First-principles data

crystal  case  theory  shortest bond from adsorbate Rh to surface Rh [Å]  nearest surface Rh distance from adsorbate C [Å]  longest Rh-C bond length in the adsorbate [Å]  maximum C–C bond distance in the adsorbate [Å]
Rh(MeCp)(chd) adsorbed on Rh(211) precovered with 7.3 CO per nm²  1.78 nm² cell, chd: 1,3-cyclohexadiene  rev-vdW-DF2  2.62  2.14  2.42  1.54